First-principles data

Compound  Space group  Functional  Modulus of elasticity in shear [GPa]  Elastic modulus [GPa]  experimental value
Cu₅FeSc₂Ga₃AlO₁₃  P3m1, no. 156  r2SCAN+U  55  148  -
lithium copper oxide (Li₂₂Cu₄O₁₃)  C2/m, no. 12  r²SCAN  61  148  -
WMoS8  Pc  r2SCAN+D4  16  40  -
copper manganese iron oxide (Cu₄MnFeO₆)  Cm, no. 8  r2SCAN+U  41  110  -
alpha-Cu₃(AsO₄)₂  P2₁/c, no. 14  r2SCAN+U  51  133  -
LiCuFeAlO₄  P3m1, no. 156  r2SCAN+U  72  186  -
nickel palladium selenide (NiPd₂Se)  Cmcm, no. 63  r²SCAN  31  86  -
2H-SiC  P6₃mc, no. 186  r2SCAN+rVV10  201  467  SiC (4-layer polytype, P63mc): Young's modulus = 434 GPa (ceramic, mixed 4H/6H, powder with 0.98 wt% O, 3.12 g/cm3); SiC (phase not stated): shear modulus = 187 GPa (ceramic)
Sr4Sb2O9  P21/c  r²SCAN  61  157  -
ScNbFe₂SiP  P4/nmm, no. 129  r²SCAN  91  228  -
calcium nickel oxide (Ca₂Ni₂O₅)  Pbam, no. 55  r²SCAN  63  164  -
AgNi₂N₄F₅  I4/mmm, no. 139  r2SCAN+rVV10  13  32  -
W3OsC4  P-6m2  r²SCAN  277  677  -
TaMoMn₄Al₂ intermetallic  P4/mmm, no. 123  r²SCAN  70  175  -
zinc iron scandium oxide (Zn₄FeScO₇)  P6₃/mmc, no. 194  r2SCAN+U  55  148  -
Mg4Co2Pd5Sb4  P-42m  r²SCAN  34  91  -